First-principles data

Within scalar-relativistic Hartree-Fock, an isolated neutral As–Sb atom pair (lowest electronic state found, classical scattering, repulsive part of the potential, vs. center-of-mass energy) (remark: not checked against measurements) is found to have a MTCS at 100 eV of 4.83 Å², a MTCS at 300 eV of 3.05 Å², a MTCS at 1000 eV of 1.71 Å² and a MTCS at 3000 eV of 0.887 Å².
Within r2SCAN+rVV10, one Co atom on suspended single-layer 1H-WS2 with a vacancy cluster of one W plus three nearest-neighbour S atoms, cut from the top face (as adsorbed, bottom-side approach) is found to have a Bader charge of Co of 0.42 e, a site-projected moment of Co (Hirshfeld scheme) of 1.40 μ_B, a M_tot of 3 μ_B, a minimum Co–S separation of 2.16 Å and a minimum Co–W separation of 2.77 Å.
Within detailed balance with unit sticking on rev-vdW-DF2, cyclo[CH2CH2CH2CH2CH2CH2]* on Si-terminated tetragonal MoSi2(112) (remark: this method missed its lab check on binding energies) is found to have a log10 of the rate constant for desorption in s⁻¹ at 200 °C of 10.9, a log10 of the rate constant for desorption in s⁻¹ at 300 °C of 11.6 and a log10 of the rate constant for desorption in s⁻¹ at 400 °C of 12.1.
a near-interface Si dangling bond with three O neighbours in SiO2/Si(110) (model 2) (3.5 Å into the amorphous SiO2 from interface 1, total charge 0, reaction: Si• + H2 → Si-H + H) was studied in RPBE + transition-state theory with a kT/h prefactor (remark: one path at one site in one model; the same calculation in HSE06 missed its lab check), where its log10 of the zero-point-energy-corrected forward reaction frequency in Hz (s⁻¹) at 125 °C equals 4.6 and its log10 of the zero-point-energy-corrected forward reaction frequency in Hz (s⁻¹) at 400 °C equals 8.3.
Within ωB97X-D3(BJ), gaseous RuH3 (name: ruthenium trihydride) is found to have a harmonic vibrational wavenumber (mode 1 of 6, in increasing order) of 594 cm^-1, a harmonic vibrational wavenumber (mode 2 of 6, in increasing order) of 738 cm^-1, a harmonic vibrational wavenumber (mode 3 of 6, in increasing order) of 739 cm^-1, a harmonic vibrational wavenumber (mode 4 of 6, in increasing order) of 2130 cm^-1, a harmonic vibrational wavenumber (mode 5 of 6, in increasing order) of 2130 cm^-1 and a harmonic vibrational wavenumber (mode 6 of 6, in increasing order) of 2218 cm^-1.
The reaction O-GaMe2* + O3 → O-GaMe(CH2-OOOH)* (oxidant's insertion; following O-H* + GaMe3 → O-GaMe2* + CH4; the grafted Ga is bonded to one O and one OH of the surface) on α-cristobalite SiO2(101) with 4.9 single silanols per nm² (1.63 nm² cell) was studied in transition-state theory on r2SCAN+rVV10 (remark: not checked against measurements; an electron probably moves on adsorption; one determinant describes ozone poorly; the surface has already gained unpaired spins), where its log10(k/s⁻¹) from the adsorbed state at 100 °C equals 2.5, its log10(k/s⁻¹) from the adsorbed state at 200 °C equals 4.5, its log10(k/s⁻¹) from the adsorbed state at 300 °C equals 5.8 and its log10(k/s⁻¹) from the adsorbed state at 400 °C equals 6.7.
Within rev-vdW-DF2//r2SCAN+rVV10, an inhibitor layer of aniline (bound by aniline → C6H6N* + ½ H2) on Ru(0001) with a (2×2) overlayer of 0.25 ML O in hcp hollow sites (1.76 nm² supercell) (remark: r2SCAN+rVV10 missed its lab check on layers' densities and losses) is found to have a stepwise reaction energy per added molecule for a coverage increase from 0 to 0.6 molecules/nm² of -0.96 eV, a stepwise reaction energy per added molecule for a coverage increase from 0.6 to 1.1 molecules/nm² of -0.99 eV, a stepwise reaction energy per added molecule for a coverage increase from 1.1 to 1.7 molecules/nm² of -0.97 eV, a stepwise reaction energy per added molecule for a coverage increase from 1.7 to 2.3 molecules/nm² of -0.90 eV, a stepwise reaction energy per added molecule for a coverage increase from 2.3 to 2.8 molecules/nm² of -1.00 eV and a stepwise reaction energy per added molecule for a coverage increase from 2.8 to 3.4 molecules/nm² of -1.12 eV.
An O atom (neighbours Ga at 1.87 Å (which has 4 O), Ga at 1.92 Å (3 O), In at 2.32 Å (6 O); 2.63 Å from the defect) at interstitial H (charge -1; as H on metal; nearest metals Ga at 1.6 Å, Zn at 2.0 Å, Ga at 2.8 Å, In at 3.0 Å and Ga at 3.3 Å) in InGaZnO4 (amorphous) was studied in HSE06 on r2SCAN geometries (remark: such values missed their lab check; a learned potential made the glass; usually not the lowest form at this charge; includes a lasting rearrangement of the glass), where its C_Q(¹⁷O) equals 5.33 MHz and its electric-field-gradient (EFG) asymmetry η equals 0.44.
A Zn atom (bonded to 3 O and 1 H; to 3 O without the defect; 1.91 Å from the defect) at interstitial H (charge -1; as H on metal; nearest metals Ga at 1.6 Å, Zn at 1.9 Å, Zn at 2.6 Å, Ga at 2.7 Å and Ga at 3.1 Å) in a-InGaZnO (In:Ga:Zn = 1:3:6) was studied in LAK on r2SCAN geometries (remark: such values missed their lab check; a learned potential made the glass; usually not the lowest form at this charge), where its ⁶⁷Zn quadrupolar coupling constant C_Q equals 43.0 MHz.
Within r2SCAN with semicore states, an In atom (bonded to 5 O at 2.09 to 2.21 Å) in a-InGaZnO (In:Ga:Zn = 3:1:1) (sample 1, generated by quenching, no defect introduced) (remark: such values missed their lab check, which had only other elements; a learned potential made the glass) is found to have an indium-115 quadrupolar coupling C_Q of -99 MHz.
Within r2SCAN on r2SCAN+rVV10 geometries, a surface Mo atom (bonded to 10 Mo, and to Mo and Cl of the adsorbate; level with the adsorbate-free surface's top heavy atom; one of 3 alike) beside the adsorbed product of the step MoCl4* → MoCl3* + Cl* (earlier: MoCl5 dissociates at its bond to Cl) on adsorbate-free Mo(110) (adsorbed at a surface density of 0.89 × 10¹⁴ per cm²) (remark: the product may have lower forms) is found to have a Mo Bader charge (ground state) of 0.14 e, an atoms-in-molecules (AIM) charge on Mo with the core vacancy present and its charge counted of -0.32 e and a spread of initial-state Mo 3d5/2 binding-energy shifts over like sites (maximum minus minimum) of 0.31 eV.
gaseous IrCp(NCMe) (name: (acetonitrile)(cyclopentadienyl)iridium) was studied in ωB97M-V//ωB97X-D3(BJ), where its multiplicity of the electronic ground state equals 3.
Within r2SCAN+rVV10, Ag adatom on a free-standing 1H-MoSe2 monolayer with two neighbouring V_Se2 column vacancies, top and bottom Se missing in each (in its adsorbed configuration) (remark: this method missed its lab check) is found to have a distance from the sheet's mid-plane of 2.23 Å.
The reaction Al-O + HF → Al-F + H-O of one molecule with one Al-O bond in amorphous phase of Al2SiO5 (at one representative 1.8 Å Al–O bond, attacked Al coordinated by 4 O, leaving O by 1 Si and 2 Al at 92° and 138° to that bond) was studied in r2SCAN+rVV10 (remark: this method missed its lab check on reaction energies; a learned potential made the glass; the search is unsure in glasses with a metal), where its ΔG of reaction at 25 °C, 1 bar per gas equals 0.56 eV, its ΔG of reaction at 400 °C, 1 bar per gas equals 1.13 eV and its ΔG of reaction at 900 °C, 1 bar per gas equals 1.86 eV.
a free-standing brookite TiO2(111) slab with 4 cation layers (hkl relative to a 9.2 Å × 5.4 Å × 5.1 Å cell, unpassivated) was studied in PBEsol on r2SCAN+rVV10 geometries (remark: not checked against measurements), where its surface energy per unit area (mean of both faces) equals 0.89 J m⁻² and its absolute electrostatic potential energy difference between the vacuum regions on either side of the slab equals 0.00 eV.
One H2O molecule in organosilicate glass (SiCOH) with one methyl group to three Si (modelled as Si30C10O55H30) (at one cell's bottleneck, in a ring of 13 Si and 13 O atoms, centred 1.35 Å from the nearest atom of the undisturbed glass, closest contact H to O 1.80 Å) was studied in transition-state theory on r2SCAN+rVV10 (remark: not checked against measurements; the glass is a bond-switching model; one of the path's saddles is unconfirmed, so the barrier may be too low; a lower path may be missing; uncertain by an order of magnitude or more; a real film may be far more permeable), where its cell-specific log10 permeability (mol/(m s Pa), dilute gas, T = 200 °C) equals -15.3 and its cell-specific log10 permeability (mol/(m s Pa), dilute gas, T = 400 °C) equals -15.1.
Within ωB97M-V with measured sublimation enthalpies and rev-vdW-DF2's formation energy of the solid, the reaction NbI5(g) + Si2Cl6(g) + 11/2 H2(g) → NbSi2(s) + 6 HCl(g) + 5 HI(g) (remark: this method missed its lab check) is found to have an enthalpy of reaction at 298 K of 4.30 eV.
Within rev-vdW-DF2, the surface reaction CH3NC(CH3)(O)NCH3_ads → CH3NC(CH3)O_ads + CH3N_ads over Ir(111) (remark: this method missed its lab check) is found to have an ETS − EIS, with the adsorbed reactant as initial state of 0.33 eV.
Within rev-vdW-DF2//r2SCAN+rVV10, the reaction Sc* + HCOOH(g) → Sc(HCOO)* + H* (on O) at a top Sc atom (originally bonded to 5 O) on clean (111) surface of bixbyite Sc2O3 (1.67 nm² surface cell) (remark: not checked against measurements; a state may be metastable) is found to have a ΔE_uptake of the ligand of -2.09 eV.
Within rev-vdW-DF2 on r2SCAN+rVV10 geometries, one NO molecule in hydrogenated amorphous silicon carbonitride (SiCN:H) with 39% H (modelled as Si36N22C28H54) (at one cell's lowest site, centred 2.31 Å from the nearest atom of the undisturbed glass, closest contact N to H 2.27 Å) (remark: not checked against measurements; the glass is a bond-switching model; the search can miss sites where the gas takes an electron or reacts) is found to have a dissolution energy (referenced to the free gas, negative if favorable) of -0.24 eV.
Within DFT (r2SCAN), Mg-doped polar orthorhombic Hf0.5Zr0.5O2 (Pca2₁) with Mg on 9.38% of cation sites and charge-compensating vacancies on 4.69% of O sites (cell and ions relaxed to zero stress, single Zr15Hf14Mg3O61 SQS cell) (remark: not checked against measurements) is found to have a mean electronic dielectric constant of 4.66.
Within r2SCAN+rVV10, the reaction O-H* + Hf(OtBu)4 → O-Hf(OtBu)3* + tBuOH (Hf(OtBu)4 = tetrakis(tert-butoxo)hafnium) at a full inhibitor layer of butylphosphonic acid (bound by BuPO3H2 + OH* → PC4H10O3* + H2O; 3.3 per nm²) on a-HfO2 slab with 6.7 surface OH per nm² (1.19 nm² supercell) (remark: not checked against measurements; from a constrained structure, not a true saddle; one patch of a glass that a learned potential made; other bonds change too) is found to have a transition-state level, with the zero of energy at the separated reactants of 5.89 eV and a ΔETS = ETS(with inhibitor) − ETS(without inhibitor), best site on each surface of 7.97 eV.
the gas-phase dissociation Hacnac → CH3NHC(CH)CH3 + CH3CO (parent molecule: 4-methylamino-3-penten-2-one) was studied in PBE0-D3(BJ)//ωB97X-D3(BJ) (remark: not checked against measurements), where its bond dissociation energy D_0 equals 4.63 eV.
Within HSE06 (partly with r2SCAN force constants) + T-matrix and Boltzmann transport, a tungsten substitutional on silicon (W_Si) in 4H-silicon carbide (P63mc) (neutral defects on silicon k sites in 4H, 2 unpaired spins each, orientationally averaged) (remark: the same calculation in r2SCAN missed its lab check; leaves out scattering by the defect's spin or reorientation; from a small supercell, whose images affect the defect strongly) is found to have a threshold defect concentration (10% decrease in lattice thermal conductivity κ_lat, 300 K) of 9.3e+17 cm⁻³ and a threshold defect concentration (50% decrease in lattice thermal conductivity κ_lat, 300 K) of 2.8e+19 cm⁻³.
the elementary step CH3O* → CH3* + O* on the Ni-terminated (100) surface of δ-Ni2Si (axes b < a < c) was studied in harmonic transition-state theory on rev-vdW-DF2 (remark: this method missed its lab check on barriers), where its log10 of the forward rate constant in s⁻¹ at 200 °C equals -0.9, its log10 of the forward rate constant in s⁻¹ at 300 °C equals 1.6, its log10 of the forward rate constant in s⁻¹ at 400 °C equals 3.3 and its log10 of the backward rate constant in site⁻¹ s⁻¹ at 300 °C and unit coverages equals -1.5.
Sc-O bond breaking by HF(aq) plus H3O⁺(aq) in Sc2O3 modeled as a ScF2(H2O)-OSc(OH)2(H2O) cluster (microsolvated by 3 additional H2O, c(preassociated etchant) = 1 mol/L, entering ligand first adds to the metal center) was studied in r2SCAN-D4/SMD//B3LYP-D4 (remark: this method missed its lab check; the metal has fewer neighbors than in many solids, so may react far more easily than its film; the metal may hold too few waters; ωB97M-V's barriers on metals are below measured ones; forms with a further bridge, which can be much lower, were left out), where its ΔG‡ at 25 °C (maximum rise in G from the reactants or any prior minimum) equals 43.7 kJ/mol and its log10 of the Eyring rate constant per bond (s⁻¹) at 25 °C and 1 M preassociated etchant equals 5.1.
Within PBEsol on r2SCAN geometries, slip by 1/6[11-2] on (111) in BeSe (F-43m) (in the glide set) (remark: not checked against measurements) is found to have a γus (normal relaxation only) of 1059 mJ/m² and a γ-surface energy at the full slip vector, atoms relaxed only perpendicular to the slip plane of 26.7 mJ/m².
Within PBEsol on r2SCAN+rVV10 geometries, a wurtzite-phase AlN(0001) layer between two aluminum (110) contacts held at the same potential (8 cation layers thick, fcc Al strained to match the film, abrupt interfaces, single domain) (remark: not checked against measurements) is found to have an internal electric field along the film normal (positive along the polarization) of 0.3 MV/cm.
WSe2 (5 ML, AbA BcB AbA BaB AcA stacking) (bottom-up stacking notation, uppercase anions) was studied in r2SCAN+rVV10 (remark: not checked against measurements), where its difference in mean electrostatic potential at the atomic sites (layer 2 minus layer 1, counted from the bottom) equals -38.7 mV, its 2D electron density gained by layer 2 from layer 1 beneath it equals 1.35 ×10¹² cm⁻², its difference in mean electrostatic potential at the atomic sites (layer 3 minus layer 2, counted from the bottom) equals 46.9 mV, its 2D electron density gained by layer 3 from layer 2 beneath it equals -1.47 ×10¹² cm⁻², its difference in mean electrostatic potential at the atomic sites (layer 4 minus layer 3, counted from the bottom) equals -0.2 mV and its 2D electron density gained by layer 4 from layer 3 beneath it equals 0.00 ×10¹² cm⁻².
Within r2SCAN+rVV10//rev-vdW-DF2, Ti(CH3CH(CH3)O)4 adsorbed on Si-terminated C54-TiSi2(111) precovered with 17.6 Ti per nm² (surface cell area 1.82 nm²) (remark: the same calculation in rev-vdW-DF2 missed its lab check on clean surfaces; may include the slab's own magnetism; an adsorbed state may be short-lived) is found to have an adsorption energy (negative values indicate binding) of -5.63 eV and a shift in adsorption energy vs. the clean surface (positive if weaker) of -3.63 eV.
Within hybrid DFT (HSE06), a native oxygen interstitial (O_i) in baddeleyite (zirconium dioxide) (lowest-energy configuration for each charge state) (remark: not checked against measurements) is found to have a minimum eigenvalue of the elastic dipole tensor P(q = -2), electron chemical potential at the VBM (positive for a defect that expands the host) of -3.1 eV, an intermediate principal value of the elastic dipole tensor (positive = expansive) for charge state -2, Fermi level at the VBM of 2.4 eV and a highest principal component of the elastic dipole tensor, P_max (charge state -2, Fermi level at the valence band maximum, positive for expansion of the host) of 8.4 eV.
An F atom (bonded to Cl; accepting an H bond from N; one of 3 alike) of intact adsorbed ClF3 on β-Si3N4(0001) with 6.0 NH2 and 6.0 NH per nm² (coverage 0.67 per nm²) was studied in r2SCAN ΔSCF on r2SCAN+rVV10 geometries (remark: not checked against measurements; at best metastable, as a reacted form is lower), where its initial-state part of the F 1s shift (relative to F bonded to Cl in gaseous ClF3, 1.61 Å from its heavy neighbour) equals -4.62 eV.